Q: What does rVV10 give for rhombohedral Sb2Se2Te (space group R3m) (ε = +2.4% along [1-100], all other strain components zero)?
A: The strain energy is 4.207 meV per atom and the σ_uniaxial (tensile > 0) is 1.817 GPa.

Q: What does r²SCAN give for AgZn2InO4 (space group I-42m) (-2% uniaxial strain along [110])?
A: The strain energy is 1.310 meV per atom and the σ_uniaxial (tensile > 0) is -1.521 GPa.